Computed values

crystal; space group; system; theory; remark; result; lab value
ZrNb2CN2; #156; -; DFT (r2SCAN); -; density of states within about 0.2 eV of the Fermi energy 0.408 states/eV per atom; -
Hf2NP; #166; -; RPBE; -; "density of states within about 0.2 eV of the Fermi energy 0.226 states/eV per atom; ⟨vF⟩ 4.131 10⁵ m/s"; -
SnCuPF; P4/mmm; -; DFT (PBEsol); -; density of states within about 0.2 eV of the Fermi energy 0.140 states/eV per atom; -
Ni3Au5; P4mm; -; DFT (PBE); doubtful; "density of states within about 0.2 eV of the Fermi energy 0.811 states/eV per atom; spin polarization around the Fermi energy -30.94 %"; -
VRh2Sn; #139; (001) biaxial strain, ε∥ = +1%, ε⊥ = 0; DFT (PBEsol); -; "density of states within about 0.2 eV of the Fermi energy 0.853 states/eV per atom; ⟨vF⟩ 2.210 10⁵ m/s; spin polarization around the Fermi energy 68.47 %; maximum site-projected spin moment 1.093 μ_B; E_strained − E_unstrained 4.036 meV atom⁻¹; mean in-plane normal stress in the tension-positive convention 4.371 GPa"; -
TiS; #194; uniaxial ε_[0001] = +1.6%, ε⊥ = 0; DFT (PBE); -; density of states within about 0.2 eV of the Fermi energy 0.532 states/eV per atom; -
HfZrN2; P-6m2; +1.2% uniaxial strain along [0001]; DFT (PBE); -; "density of states within about 0.2 eV of the Fermi energy 0.299 states/eV per atom; E_strained − E_unstrained 2.521 meV atom⁻¹; longitudinal stress in uniaxial tension (+) or compression (−) 5.831 GPa"; -
AuGaAlP3; #156; -; revPBE; -; density of states within about 0.2 eV of the Fermi energy 0.326 states/eV per atom; -
rock-salt VC; Fm-3m; -; DFT (r2SCAN); -; "density of states within about 0.2 eV of the Fermi energy 0.547 states/eV per atom; ⟨vF⟩ 4.818 10⁵ m/s"; -
Zn4ZrP2As2; #123; -; DFT (PBEsol); -; density of states within about 0.2 eV of the Fermi energy 0.180 states/eV per atom; -
CrTa; #65; -; DFT (PBEsol); -; "density of states within about 0.2 eV of the Fermi energy 0.835 states/eV per atom; ⟨vF⟩ 5.254 10⁵ m/s; Voigt–Reuss–Hill shear modulus 79.75 GPa; E_VRH 214.6 GPa; Poisson's ratio (Hill) 0.346; vL (polycrystal) 5.043 km/s"; -
FeCoPtNi; #47; [010]–[100] shear strain: +1.5%; DFT (PBEsol); -; "density of states within about 0.2 eV of the Fermi energy 0.715 states/eV per atom; ⟨vF⟩ 3.559 10⁵ m/s; spin polarization around the Fermi energy -44.34 %; maximum site-projected spin moment 2.836 μ_B; E_strained − E_unstrained 1.573 meV atom⁻¹; shear stress 2.759 GPa"; -
Cs; #229; -; vdW-DF; -; "density of states within about 0.2 eV of the Fermi energy 0.940 states/eV per atom; ⟨vF⟩ 6.710 10⁵ m/s; Voigt–Reuss–Hill shear modulus 2.33 GPa; E_VRH 6.29 GPa; elastic tensor component C11 8.10 GPa; elastic tensor component C12 6.55 GPa"; shear modulus = 0.65 GPa (bcc, 298 K), Young's modulus = 1.7 GPa (bcc, 298 K), C11 = 2.47 GPa (bcc), C12 = 2.08 GPa (0 K)
In3PSb2; #139; under 2 GPa; DFT (r2SCAN); -; density of states within about 0.2 eV of the Fermi energy 0.527 states/eV per atom; -
In2NSb; #8; -; DFT (PBEsol); -; density of states within about 0.2 eV of the Fermi energy 0.192 states/eV per atom; -
TaWSSe3; #156; -2% strain applied along the [11-20] axis; PBE+D3(BJ); -; "density of states within about 0.2 eV of the Fermi energy 0.444 states/eV per atom; E_strained − E_unstrained 4.590 meV atom⁻¹; longitudinal stress in uniaxial tension (+) or compression (−) -3.782 GPa"; -
K3CoF6; #225; (001) biaxial strain, ε∥ = +4.5%, ε⊥ = 0; DFT (PBEsol); -; "density of states within about 0.2 eV of the Fermi energy 0.709 states/eV per atom; spin polarization around the Fermi energy -100 %; maximum site-projected spin moment 3.102 μ_B; E_strained − E_unstrained 14.61 meV atom⁻¹; mean in-plane normal stress in the tension-positive convention 3.347 GPa"; -
Ag5NiSn2; #25; under 9 GPa; DFT (LDA); -; density of states within about 0.2 eV of the Fermi energy 0.319 states/eV per atom; -
TiC; #187; -; DFT (PBE); -; "density of states within about 0.2 eV of the Fermi energy 0.202 states/eV per atom; ⟨vF⟩ 2.604 10⁵ m/s"; -
RuCoNiSi6; #156; uniaxial ε_[11-20] = +2%, ε⊥ = 0; DFT (PBE); -; "density of states within about 0.2 eV of the Fermi energy 0.380 states/eV per atom; E_strained − E_unstrained 3.769 meV atom⁻¹; longitudinal stress in uniaxial tension (+) or compression (−) 4.541 GPa"; -
TaWRu3Co3; #99; (001)-plane biaxial strain: -1.5%; PBEsol+SOC; -; density of states within about 0.2 eV of the Fermi energy 0.846 states/eV per atom; -
Cu2NiPb; #225; -; r²SCAN+rVV10; -; "density of states within about 0.2 eV of the Fermi energy 0.439 states/eV per atom; ⟨vF⟩ 7.037 10⁵ m/s"; -
ordered Ta0.5Nb0.5Si0.5Ge0.5; #25; under 1.5 GPa; DFT (r2SCAN); -; density of states within about 0.2 eV of the Fermi energy 0.336 states/eV per atom; -
TiAg; #221; -; MS2; -; "density of states within about 0.2 eV of the Fermi energy 0.696 states/eV per atom; ⟨vF⟩ 3.633 10⁵ m/s; spin polarization around the Fermi energy 0.59 %; maximum site-projected spin moment 0.799 μ_B"; -